We ran RPBE ΔSCF on r2SCAN+rVV10 geometries on a Cr atom (bonded to 6 C, and to 2 Al of the surface) of intact adsorbed Cr(CO)6 on bare RuAl(110) (coverage 1.00 per nm²) (remark: not checked against measurements; at best metastable, as a reacted form is lower; less sure for a transition metal in a compound) and found that its core-level Cr 2p3/2 binding-energy shift (relative to Cr bonded to 6 C in gaseous Cr(CO)6, after adding the adsorbate-free surface's work function) is -2.97 eV.

When a Cr atom (bonded to 6 C) of intact adsorbed Cr(CO)6 on clean NiAl(110) (coverage 1.08 per nm²) is calculated with RPBE ΔSCF on r2SCAN+rVV10 geometries (remark: not checked against measurements; at best metastable, as a reacted form is lower; less sure for a transition metal in a compound), the core-level Cr 2p3/2 binding-energy shift (relative to Cr bonded to 6 C in gaseous Cr(CO)6, after adding the adsorbate-free surface's work function) is -2.01 eV.

We ran PBEsol ΔSCF on r2SCAN+rVV10 geometries on a Cr atom (in C4CrO4; bonded to 4 C, and to 3 Ir of the surface) of reacted Cr(CO)6 (split into C4CrO4 (on Ir) and 2 × CO (on Ir)) on Ir(111) (clean surface) (coverage 0.98 per nm²) (remark: not checked against measurements; other products may be lower; less sure for a transition metal in a compound) and found that its core-level Cr 2p3/2 binding-energy shift (relative to Cr bonded to 6 C in gaseous Cr(CO)6, after adding the adsorbate-free surface's work function) is -2.25 eV.